Calculated properties

Task: estimate the RPBE//rev-vdW-DF2 result for breakdown of CH3CH already adsorbed on molybdenum (111) into CH3* and CH*.
Answer: activation barrier from the adsorbed reactant 0.93 eV

Q: What does rev-vdW-DF2 give for the reaction Ru(C2H5)Cp(CO)2* → Ru(cyclo[CCHCHCHCH])(C2H5)(CO)2* + H* on Ru(10-15) (remark: this method missed its lab check)?
A: The activation barrier from the adsorbed reactant is 0.35 eV and the energy of the transition state relative to the gas-phase reactant is -3.14 eV.

Q: What does r2SCAN+rVV10//rev-vdW-DF2 give for CNH(a) → NH(a) + C(a) on the rhodium (111) surface (remark: the same calculation in rev-vdW-DF2 missed its lab check; the slab's lower magnetic state isn't used)?
A: The activation barrier from the adsorbed reactant is 1.35 eV.

Task: estimate the optB88-vdW//rev-vdW-DF2 result for the reaction SiH2OC(CH3)(CHC(CH3)(O))* → acac* + SiH2* on Sc/Si-terminated ScSi(010) (axes c < a < b) (acac: acetylacetonate) (remark: the same calculation in rev-vdW-DF2 missed its lab check; the program warned about an electronic state).
Answer: activation barrier from the adsorbed reactant 0.41 eV

Q: What does rev-vdW-DF2 give for loss of one H atom from adsorbed SiH4 to the surface, forming SiH3* and H*, on Si-terminated Mo3Si(110) (remark: this method missed its lab check)?
A: The activation barrier from the adsorbed reactant is 0.20 eV and the energy of the transition state relative to the gas-phase reactant is -1.19 eV.

Q: What does optB88-vdW//rev-vdW-DF2 give for the reaction Si(CH3)3(OC(CH3)(CHC(CH3)(O)))* → Si(CH3)2(OC(CH3)(CHC(CH3)(O)))* + CH3* on Ir(111) (remark: the same calculation in rev-vdW-DF2 missed its lab check)?
A: The activation barrier from the adsorbed reactant is 1.33 eV and the energy of the transition state relative to the gas-phase reactant is -0.93 eV.

Task: estimate the rev-vdW-DF2 result for bond scission in CH2OH* to give CH2* and OH* on a β-Mo2N(001) slab terminated by Mo and N atoms (remark: this method missed its lab check; the program warned about an electronic state).
Answer: activation barrier from the adsorbed reactant 0.47 eV

Q: What does optB88-vdW//rev-vdW-DF2 give for the breakup of surface-bound SiH3OCH(CH3)2 into surface-bound SiH2OCH(CH3)2 and H fragments on (021)-oriented, Si-terminated C49 TiSi2 (crystal axes chosen so that a < c < b) (remark: the same calculation in rev-vdW-DF2 missed its lab check; the barrier may be too low, as DFT didn't follow the whole path)?
A: The activation barrier from the adsorbed reactant is 0.25 eV and the energy of the transition state relative to the gas-phase reactant is -0.42 eV.